We ran r²SCAN on interstitial Ni in zinc-blende ZnS (F-43m) and found that its d_min(Ni–S), q = +2 is 2.30 Å and its d_min(Ni–S), q = +1 is 2.21 Å.